{"compound": "gold interstitial in amorphous Zr41Si11N48", "system": "inserted into the largest voids, then relaxed, average over sites", "method": "DFT (r2SCAN)", "remark": "this method missed its lab check; a learned potential made the glass; single hops understate the barrier to diffusion", "E_m of the easiest single hop [eV]": 1.01, "saddle-point energy of the lowest-barrier hop relative to bulk Au [eV]": 1.44}
{"compound": "palladium interstitial in amorphous Ru37Ta37N26", "system": "inserted into the largest voids, then relaxed, average over sites", "method": "RPBE on r²SCAN geometries", "remark": "the same calculation in r2SCAN missed its lab check; a learned potential made the glass; single hops understate the barrier to diffusion", "E_m of the easiest single hop [eV]": 1.58, "saddle-point energy of the lowest-barrier hop relative to bulk Pd [eV]": 2.39}
{"compound": "potassium interstitial in amorphous Ta75Si25", "system": "inserted into the largest voids, then relaxed, average over sites", "method": "PBEsol on r²SCAN geometries", "remark": "the same calculation in r2SCAN missed its lab check; a learned potential made the glass; single hops understate the barrier to diffusion", "E_m of the easiest single hop [eV]": 1.57, "saddle-point energy of the lowest-barrier hop relative to bulk K [eV]": 7.67}
{"compound": "germanium interstitial in amorphous Ru72B28", "system": "inserted into the largest voids, then relaxed, average over sites", "method": "DFT (r2SCAN)", "remark": "this method missed its lab check; a learned potential made the glass; some hops end in hardly any well; single hops understate the barrier to diffusion", "E_m of the easiest single hop [eV]": 1.78}